Calculated properties

| Compound | Symmetry | Case | Functional | Result |
|---|---|---|---|---|
| trigonal Ga8TeSe4S3 | P3m1 | at 4 GPa | r²SCAN+rVV10 | theoretical smallest direct gap 0.765 eV |
| Sc4C3 | I-43d | -1.6% biaxial strain in the (110) plane | hybrid DFT (HSE06) | theoretical smallest direct gap 0.932 eV; E(ε) − E(0) 5.574 meV per atom; mean biaxial stress (tension positive) -4.200 GPa |
| monoclinic PbCuYS3 | P2_1/m | - | hybrid DFT (HSE06) | theoretical smallest direct gap 2.620 eV |
| monoclinic Hg2SO4 | P2/c | - | r²SCAN+rVV10 | theoretical smallest direct gap 3.075 eV |